Calculated properties

| Formula | Method | Remark | Thermodynamic threshold energy at 0 K [eV] |
|---|---|---|---|
| dissociative electron attachment to gas-phase PClBr2 yielding Br⁻ and PClBr | CCSD(T)//ωB97X-D3(BJ) | not checked against measurements | -0.73 |
| S-loss channel forming OsS⁻ in DEA to gaseous OsS2 | B2GP-PLYP-D3(BJ)//ωB97X-D3(BJ) | not checked against measurements | 2.98 |
| the gas-phase ion-pair formation e⁻ + RuBr → Ru⁺ + Br⁻ + e⁻ | r²SCAN-D4//ωB97X-D3(BJ) | not checked against measurements; an atom's spin-orbit lowering may be too small | 7.50 |
| dissociative (e,2e) reaction of gas-phase SrO yielding Sr⁺ and atomic O | r²SCAN-D4//ωB97X-D3(BJ) | not checked against measurements | 10.21 |